## TaRh₂ (Pnma), after r2SCAN structural relaxation, unit cell with b < a < c
PBEsol + Boltzmann transport with a constant mean free path results
remark: the same calculation in r2SCAN missed its lab check
ordinary weak-field Hall coefficient at 295 K (negative if electron-like) (field along a): 3.56 ×10⁻¹⁰ m³/C
ordinary weak-field Hall coefficient at 295 K (negative if electron-like) (field along b): 7.26 ×10⁻¹⁰ m³/C
ordinary weak-field Hall coefficient at 295 K (negative if electron-like) (field along c): 10.1 ×10⁻¹⁰ m³/C
ordinary weak-field Hall coefficient at 295 K (negative if electron-like) (averaged over directions): 6.97 ×10⁻¹⁰ m³/C

## ZrO₂ in the monoclinic P21/c structure, Sc content 6.25% of cation sites, oxygen-vacancy content 1.56% compensating and 3.12% uncompensated, per oxygen site, fully relaxed, single Zr₃₀Sc₂O₆₁ SQS
GGA-PBEsol results
remark: not checked against measurements
shortest edge of the pseudocubic cell: 5.131 Å
middle edge of the pseudocubic cell: 5.189 Å
longest edge of the pseudocubic cell: 5.290 Å

## SiCl₂F* → SiClF* + Cl* on the Si-terminated NbSi₂(10-12) surface
harmonic transition-state theory on optB88-vdW//rev-vdW-DF2 results
remark: the same calculation in rev-vdW-DF2 missed its lab check on barriers
log10 of the forward rate constant in s⁻¹ (200 °C): 10.8
log10 of the forward rate constant in s⁻¹ (300 °C): 11.1
log10 of the forward rate constant in s⁻¹ (400 °C): 11.3
log10 of the backward rate constant in s⁻¹ (300 °C, per site at unit coverages): 8.3

## amorphous InGaZnO4, O atom (bonded to 1 In, 2 Ga and 1 Zn; 2.58 Å from the defect) at an O vacancy holding one H (charge -1; as H on metal; the missing O was bonded to 1 In, 1 Ga and 1 Zn; nearest metals In at 1.5 Å, Ga at 1.6 Å, Ga at 2.6 Å, Ga at 3.5 Å and Ga at 3.6 Å)
HSE06 on r²SCAN geometries results
remark: such values missed their lab check; a learned potential made the glass; the structure isn't a minimum in HSE06; metals trap two of the electrons, and in HSE06 such forms are almost never as stable as charge +1
quadrupole coupling C_Q of ¹⁷O: 2.89 MHz

## the second transition state in the aqueous cleavage of the Si-O bond of Si(NHSiH3)(OSiH3)(OH)-OSiH3 (a cluster model of silicon oxynitride) by HF2⁻, 3 further explicit waters, etchant at 1 mol/L, associative path; at this point: H transfer
B3LYP-D4/C-PCM results
remark: the vibrations don't confirm a saddle
Si-O distance (bond to the leaving group): 1.872 Å
magnitude of the imaginary frequency: 29 cm-1

## the gas-phase dissociation BH3(AsH3) → BH3 + AsH3
PBE0-D3(BJ)//ωB97X-D3(BJ) results
remark: not checked against measurements
bond dissociation energy at 0 K: 0.82 eV

## bare ruthenium(0001), reaction [C2H3O2]* + Ru(chd)(CO)3 → [C2H3O2]Ru(chd)(CO)2* + CO (Ru(chd)(CO)3 = tricarbonyl(1,3-cyclohexadiene)ruthenium) at a full inhibitor layer of acetic acid (bound by AcOH → C2H3O2* + ½ H2; 7.6 per nm²), 1.57 nm² supercell
rev-vdW-DF2//r²SCAN+rVV10 results
remark: not checked against measurements
reaction energy (from the separated reactants to the adsorbed products): 1.41 eV
reaction energy (from the separated reactants to the separated products): 1.54 eV

## gas-phase dissociative electron attachment e⁻ + SiH2Ph → SiHPh⁻ + H
r²SCAN-D4//ωB97X-D3(BJ) results
remark: not checked against measurements
thermochemical threshold energy at 0 K: 1.65 eV

## clean Si(001)-(2×1) surface, reaction Te (adatom) + Si (top layer) → Te (top layer) + Si (adatom) (an adatom's exchange into the top layer), 2.36 nm² surface cell
rev-vdW-DF2//r²SCAN+rVV10 results
remark: not checked against measurements; a structure isn't fully relaxed
activation barrier: 1.76 eV
reverse barrier: 1.12 eV

## the aqueous cleavage of the Si-O bond of Si(OH)3-OSn(OH)3 (a cluster model of a silicate of Sn) by water (helped by H3PO4), 3 further explicit waters, etchant at 1 mol/L, an alternative to the lowest path found, associative path
r²SCAN-D4/SMD//B3LYP-D4 results
remark: this method missed its lab check; the metal has fewer neighbors than in many solids, so may react far more easily than its film; the metal may hold too few waters; forms with a further bridge, which can be much lower, were left out
Gibbs energy barrier at 25 °C (largest rise from the reactants or any minimum reached first): 52.4 kJ/mol

## gaseous ZnCpCl, name: chloro(cyclopentadienyl)zinc
ωB97X-D3(BJ) results
Hirshfeld charge on the Zn atom: 0.52 e
Hirshfeld charge on the cyclopentadienyl ligand: -0.19 e
Hirshfeld charge on the Cl atom: -0.33 e

## gas-phase dissociation EtCHO⁺ → CH2CH2CHO⁺ (much stretched) + H, parent molecule: propanal
ωB97M-V//ωB97X-D3(BJ) results
remark: not checked against measurements; DFT may falsely share the charge between the ion's pieces
dissociation energy at 0 K: 2.55 eV

## atomic O adsorbed on fluorinated β-Ga2O3(010), with 2.9 terminal F and 8.7 bridging F per nm², θ = 0.73 nm⁻²
ωB97M-V//r²SCAN+rVV10 results
remark: not checked against measurements; the surface is metastable, as it has a lower form; a bond of the surface opens
adsorption energy (negative if bound): -1.33 eV
adsorption energy (against half a free O2 molecule): 1.35 eV

## monoclinic (P21/c) HfO2 with Ce on 12.5% of the cation sites, stress-free, one quasi-random Hf28Ce4O64 cell
r²SCAN results
mean static permittivity (at fixed strain): 19.6
lowest principal static permittivity (at fixed strain): 16.8
middle principal static permittivity (at fixed strain): 20.0
highest principal static permittivity (at fixed strain): 22.1

## polar Pca2₁ phase of HfO₂ with 6.25 cat.% Al and compensating vacancies on 1.56% of O sites, (001) film, -1% biaxial strain, Hf₃₀Al₂O₆₃ SQS cell, single domain, axis 1 = long axis, axis 3 ∥ P (fluorite reference)
GGA-PBEsol results
remark: not checked against measurements
piezoelectric constant d33,f of a clamped film (along its normal): -2.26 pm/V

## gas-phase dissociative electron attachment e⁻ + BMe(OMe) → BMe + OCH3⁻
r²SCAN-D4//ωB97X-D3(BJ) results
remark: not checked against measurements
thermochemical threshold energy at 0 K: 3.48 eV

## B₂H₆ adsorbate on TiN(111) with a mixed O/O-H termination (2:1) that completely fills the next-layer N sites, adsorbed without dissociation, 1.08/nm²
rev-vdW-DF2 results
remark: not checked against measurements; an idealized termination
adsorption energy (negative if bound): -0.36 eV

## platinum adatom on free-standing single-layer 1T-HfS₂
HSE results
remark: such values missed their lab check
transition level above valence band (+2/+1): -0.04 eV
transition level below conduction band (+2/+1): 2.23 eV
transition level relative to the vacuum level (+2/+1): -7.10 eV
transition level above valence band (+1/0): 0.31 eV
transition level below conduction band (+1/0): 1.87 eV
transition level relative to the vacuum level (+1/0): -6.75 eV

## TiN(001)/a-Al₂O₃/TiN(001) stack with 5.2 extra O atoms per nm², mean line of the regular Ti atoms inside the electrode in a stack
r²SCAN ΔSCF results
remark: one small model of the interface; the stack has a lower, rebuilt form
core-level Ti 2p3/2 binding energy (from the Fermi level, calibrated to one measured line): 455.04 eV

## gas-phase reaction InH2(nPr) → InH3 + propene
transition-state theory on ωB97M-V//PBE0-D3(BJ) results
remark: not checked against measurements
log10 of the high-pressure rate constant in s⁻¹ (200 °C): -2.7
log10 of the high-pressure rate constant in s⁻¹ (300 °C): 0.0
log10 of the high-pressure rate constant in s⁻¹ (400 °C): 2.0

## PF adsorbed on Al/Ni-terminated NiAl(110)
RPBE//rev-vdW-DF2 results
remark: the same calculation in rev-vdW-DF2 missed its lab check
formation energy (against HF(g), PH3(g) and H2(g)): -0.78 eV

## interstitial hydrogen near the interface between SiO₂ and Si(111), 9.0 Å from interface 2 into the Si, q = +1: bonded to 2 Si, q = -1: bonded to 1 Si
HISS results
remark: one site in one model; a metastable level in HSE06; the same calculation in HSE06 missed its lab check
transition level above valence band of Si (+1/0): 1.25 eV
transition level above valence band of Si (0/-1): 0.92 eV

## perovskite BaTiO3, (110) film at -2% biaxial strain, space group Amm2, pseudocubic axes a ≤ b, single domain at 0 K and fixed strain
GGA-PBEsol results
remark: the same calculation in r2SCAN+rVV10 missed its lab check; the cell is polar, so this may be a frozen ferroelectric's response
permittivity between fields of ±1 MV/cm (normal to the film): 41.2
polarization induced by 1 MV/cm (normal to the film, in the stiffer sense): 3.24 μC/cm²
energy density stored at 1 MV/cm (normal to the film, in the stiffer sense): 1.57 J/cm³

## surface dissociation step H₂(ad) → 2 H(ad) on molybdenum(110) with a pre-existing fluorine coverage of 10.7 atoms per nm², surface cell area 1.12 nm²
harmonic transition-state theory on optB88-vdW//rev-vdW-DF2 results
remark: the same calculation in rev-vdW-DF2 missed its lab check on clean surfaces' barriers; an adsorbed state may be short-lived; the layer has a lower arrangement that the search missed
log10 of the forward rate constant in s⁻¹ (200 °C): 10.4
log10 of the forward rate constant in s⁻¹ (300 °C): 10.9
log10 of the forward rate constant in s⁻¹ (400 °C): 11.2

## amorphous Si₂N₂O with 1.7 × 10¹⁴ NH₂/cm², 3.4 × 10¹⁴ OH/cm² and 3.4 × 10¹⁴ NH/cm², etch step (*NH)2(*O)SiF + H2O(g) → (*NH)(*O)SiF(OH) + *NH2 (H2O breaking the Si-N back bond), Si–F = 1.59 Å, Si–O = 1.64 Å and Si–N = 1.69/1.71 Å at the reacting Si before scission of its 1.71 Å bond, 1.18 nm² supercell
HSE06-D3(BJ)//r²SCAN+rVV10 results
remark: one patch of a glass that a learned potential made; one site of one small amorphous model; the surface is metastable, as it has a lower form
theoretical gap of the thin slab with its surface states (before the step): 5.19 eV
highest occupied level of the slab (before the step, relative to vacuum): -6.20 eV
lowest unoccupied level of the slab (before the step, relative to vacuum): -1.01 eV
theoretical gap of the thin slab with its surface states (at the transition state): 5.21 eV

## Mg-W co-doped wurtzite GaN with 37.5% Mg and 12.5% W on the cation sites, fully relaxed, single Ga₂₄Mg₁₈W₆N₄₈ SQS
LDA results
remark: the same calculation in HSE06 missed its lab check
theoretical band gap (counting any defect levels): 0.11 eV

## appearance of Br⁺ from gaseous CFClBr₂ under electron impact (co-products: CFClBr + 2 e⁻)
ωB97M-V//ωB97X-D3(BJ) results
thermochemical threshold energy at 0 K: 14.19 eV

## unpassivated a-HfO₂ slab without adsorbates, HfCl4 adsorbed, 1.19 nm² supercell
transition-state theory on HSE06-D3(BJ)//r²SCAN+rVV10 results
remark: not checked against measurements; one patch of a glass that a learned potential made; the adsorbed molecule has a nearly broken bond
Arrhenius activation energy of molecular desorption (250 °C): 3.87 eV
log10 of the rate constant of molecular desorption in s⁻¹ (150 °C): -29.0
log10 of the rate constant of molecular desorption in s⁻¹ (250 °C): -20.1
log10 of the rate constant of molecular desorption in s⁻¹ (350 °C): -14.1
log10 of the rate constant of molecular desorption in s⁻¹ (450 °C): -9.8

## clean Si(001)-(2×1) surface, reaction PH3(g) → PH2* + H* (dissociative adsorption) at the two atoms of one dimer (bare Ge and bare Ge), 2.36 nm² surface cell
r²SCAN+rVV10 results
remark: this method missed its lab check on barriers; the adsorbed state is at another site
activation barrier (from the adsorbed state): 1.06 eV

## the reaction [CoCl2]2(g) → 2 CoCl2(s)
r²SCAN+rVV10//rev-vdW-DF2 results
remark: this method missed its lab check, putting depositions too far uphill
electronic reaction energy: -3.19 eV
reaction free energy with each gas at 1 bar (200 °C): -1.95 eV
reaction free energy with each gas at 1 bar (300 °C): -1.71 eV
reaction free energy with each gas at 1 bar (400 °C): -1.47 eV

## (111) face of bare copper, ordered monolayer of the thiol C8H18S (R-SH → RS* + ½ H2, R = octyl), packing density 5.21 molecules/nm², 2 per supercell
rev-vdW-DF2 results
remark: this kind of calculation missed its lab check; without the metal adatoms that real thiolates bind; such tilts were far too large
mean tilt of the tails from the surface normal: 29 degrees

## a-In–Ga–Zn–O with cation ratio In:Ga:Zn = 5:1:3, O atom (bonded to 4 In; 3.50 Å from the defect) at an O vacancy (charge 0; the missing O was bonded to 4 In; nearest metals In at 1.8 Å, In at 2.2 Å, In at 2.3 Å, In at 2.5 Å and In at 3.7 Å)
LAK on r²SCAN geometries results
remark: such values missed their lab check; a learned potential made the glass
quadrupole coupling C_Q of ¹⁷O: -0.42 MHz